formula  symmetry  theory  result
TaSe2  R-3m  HSE06+D3(BJ)  density of states within about 0.4 eV of the Fermi energy 0.381 states/eV per atom
Ga₂Co₃Mn  Cmmm, orthorhombic  PBEsol  density of states within about 0.4 eV of the Fermi energy 0.661 states/eV per atom; near-E_F spin polarization 39.45 %; largest local magnetic moment (spin contribution) 2.724 μ_B